orthorhombic MgSiN$_2$, partner: Ag(111) / r²SCAN+rVV10 / work of adhesion to Ag(111) (r2SCAN+rVV10): 1.24 J/m2 / r2SCAN+rVV10 wetting ratio with Ag(111): 0.53 / excess energy per unit area of the interface with silver (111) at the r²SCAN+rVV10 level: 2.74 J/m2
normal spinel Mg$_2$SnO$_4$, partner: Ag(111) / r²SCAN+rVV10 / work of adhesion to Ag(111) (r2SCAN+rVV10): 1.44 J/m2
orthorhombic BeGa$_2$GeN$_4$ (Pmn2$_1$), partner: Ag(111), face: (0 1 0) / r²SCAN+rVV10 / work of adhesion to Ag(111) (r2SCAN+rVV10): 1.77 J/m2
orthorhombic BeSiN2 (Pna21), partner: Ag(111), face: (0 1 0) / r²SCAN+rVV10 / work of adhesion to Ag(111) (r2SCAN+rVV10): 1.10 J/m2 / r2SCAN+rVV10 wetting ratio with Ag(111): 0.47 / excess energy per unit area of the interface with silver (111) at the r²SCAN+rVV10 level: 2.89 J/m2
orthorhombic ordered Ge$_{0.2}$Si$_{0.8}$C (Cmc2$_1$), partner: Ag(111) / r²SCAN+rVV10 / work of adhesion to Ag(111) (r2SCAN+rVV10): 1.73 J/m2 / r2SCAN+rVV10 wetting ratio with Ag(111): 0.74 / excess energy per unit area of the interface with silver (111) at the r²SCAN+rVV10 level: 2.36 J/m2
BeGeN2 (Pna21), partner: Ag(111) / r²SCAN+rVV10 / work of adhesion to Ag(111) (r2SCAN+rVV10): 1.87 J/m2 / r2SCAN+rVV10 wetting ratio with Ag(111): 0.79 / excess energy per unit area of the interface with silver (111) at the r²SCAN+rVV10 level: 1.73 J/m2